DFT results

[DFT-r2SCAN] monoclinic ZrO2 (P21/c), Mo on Zr's site, net spin 2 μB at charge 0 and 3 μB at charge -1 (remark: the host also self-traps holes; from an extrapolated curve; such barriers missed their lab check, and real ones can be far lower): classical capture barrier from the configuration-coordinate curves (hole capture at charge -1) = 1.32 eV, Marcus capture barrier (hole capture at charge -1) = 0.91 eV
[DFT-r2SCAN] amorphous ternary oxide containing indium and gallium in a mole ratio of 1 to 1, Ga atom (bonded to 4 O; 3.15 Å from the defect) at interstitial H (charge -1; as H on metal; nearest metals Ga at 1.5 Å, In at 1.9 Å, In at 3.1 Å, Ga at 3.2 Å and Ga at 3.2 Å) (remark: not checked against measurements; a learned potential made the glass; usually not the lowest form at this charge; without the cell's charged background, about 0.2 eV higher per unit of positive charge; with the core hole its sign may differ): initial-state Ga 1s binding-energy shift (relative to its element's mean in the defect-free film) = 0.01 eV, initial-state Ga 1s binding-energy shift (relative to the same atom without the defect) = -0.43 eV
[RPBE//r²SCAN+rVV10] rearranged variant of OH/a-Al2O3 after 5.4 Cl-for-OH substitutions per nm², reaction OH(surface) + HCl(g) → Cl(surface) + H2O(g), 1.11 nm² cell (remark: not checked against measurements; a rebuilt layer, which a real surface needn't reach; one patch of a glass that a learned potential made): mean reaction energy (from zero up to this coverage) = -0.05 eV, mean reaction energy (from 3.6 per nm² up to this coverage) = 0.09 eV
[r²SCAN+rVV10] a free-standing (101) film of 5 cation layers cut from tetragonal (P42/nmc) HfO2, indexed on a 3.6 × 3.6 × 5.2 Å cell, 2×1 cell, bare (remark: not checked against measurements): effective coordination number in cation layer 1 (counted from the surface, mean of both faces) = 6.2, effective coordination number in cation layer 2 (counted from the surface, mean of both faces) = 7.1, effective coordination number in cation layer 3 (counted from the surface, mean of both faces) = 7.0